Computed values

Compound; System; Functional; Remark; ΔE(S→T) [eV]
unsupported (010) nanosheet comprising 6 cationic layers of orthorhombic Pca21-Hf0.5Zr0.5O2; polar axis c, Hf and Zr in alternate planes, with 2 × (O added as a peroxide) on each face per 27 Å² cell; r2SCAN+rVV10; "not checked against measurements; rough"; 2.9